[transition-state theory on ωB97M-V//r2SCAN+rVV10 with a CCSD(T) cluster correction] chlorine-covered silicon (110) surface, reaction PH3(g) + Cl* → PH2* + HCl(g) (exchange with a surface group; the two bonds swap partners) at a surface Si atom, slab model with a 1.25 nm² lateral cell (remark: not checked against measurements; includes the strain of a crowded layer): decadic logarithm of the rate per available site in 1/s, from the gas phase over the barrier, at 1 Torr and 400 °C = -23.0, decadic logarithm of the rate per available site in 1/s, from the gas phase over the barrier, at 1 Torr and 600 °C = -17.3, decadic logarithm of the rate per available site in 1/s, from the gas phase over the barrier, at 1 Torr and 800 °C = -13.7, decadic logarithm of the rate per available site in 1/s, from the gas phase over the barrier, at 1 Torr and 1000 °C = -11.2
[transition-state theory on ωB97M-V//r2SCAN+rVV10] amorphous SiO2 surface with an OH density of 4.1 nm⁻², reaction O-H* + SiH3(NSi2H6) → O-SiH3* + disilazane (first ligand exchange), slab model with a 1.45 nm² lateral cell (remark: r2SCAN+rVV10 missed its lab check on barriers; one patch of a glass that a learned potential made): decadic logarithm of the rate per available site in 1/s, from the gas phase over the barrier, at 1 Torr and 100 °C = 0.3, decadic logarithm of the rate per available site in 1/s, from the gas phase over the barrier, at 1 Torr and 200 °C = 0.1, decadic logarithm of the rate per available site in 1/s, from the gas phase over the barrier, at 1 Torr and 300 °C = -0.1, decadic logarithm of the rate per available site in 1/s, from the gas phase over the barrier, at 1 Torr and 400 °C = -0.1, log10 of the surface reaction rate constant in s⁻¹, starting from the adsorbed state, at 100 °C = 3.3, log10 of the surface reaction rate constant in s⁻¹, starting from the adsorbed state, at 200 °C = 4.9